Simulation summary

gas-phase dissociative electron attachment e⁻ + GeMe3(CH2Ph) → GeMe2(CH2Ph)⁻ + CH3 by PBE0-D3(BJ)//ωB97X-D3(BJ) (remark: not checked against measurements) -> thermochemical threshold at 0 K 1.89 eV
gas-phase ion-pair formation e⁻ + Mo(CO)5(PMe3) → Mo(CO)5⁻ + PMe3⁺ + e⁻ by r²SCAN-D4//ωB97X-D3(BJ) (remark: not checked against measurements) -> thermochemical threshold at 0 K 7.35 eV